First-principles data

With r²SCAN, we obtain for Ca2AuGe3 (space group Fddd) a calculated band gap of 0.00 eV.

With r2SCAN+rVV10, we obtain for Cs3Rb4KCl8 (space group R-3m) a calculated band gap of 5.44 eV.

Calculations on K2Ta4O11 (space group R-3c) with HSE06 yield a calculated band gap of 4.89 eV.

Calculations on Ca2InGaTe5 (space group Cmc2_1) with HSE06 yield a calculated band gap of 1.06 eV.

Calculations on Li4PaPu3S8 (space group R-3m) with HSE06 yield a calculated band gap of 0.00 eV.

With HSE06, we obtain for C10H9O3N2Cl·H2O (space group P1) a calculated band gap of 3.78 eV.

With r²SCAN, we obtain for Sc4CuZn2Al (space group R-3m) a calculated band gap of 0.00 eV.

With r²SCAN, we obtain for Ta2Ru5As (space group Pbam) a calculated band gap of 0.00 eV.

With HSE06, we obtain for Sr2PbSnSe4 (space group P2/m) a calculated band gap of 1.77 eV.

Calculations on C14H19NO3S (space group P-1) with HSE06 yield a calculated band gap of 4.89 eV.

Calculations on Sr3PdSn3Ge2 (space group P-62m) with HSE06 yield a calculated band gap of 0.00 eV.

With HSE06, we obtain for TlCeSiS4 (space group P-1) a calculated band gap of 3.32 eV.

With HSE06, we obtain for ZnIn2Se3S (space group P1) a calculated band gap of 2.06 eV.

With r²SCAN, we obtain for CoNb3Se6 (space group P6_322) a calculated band gap of 0.00 eV.

Calculations on Pb2BiVO6 (space group Pnma) with r²SCAN yield a calculated band gap of 3.01 eV.

With HSE06, we obtain for RbEuZrF7 (space group Cmcm) a calculated band gap of 2.50 eV.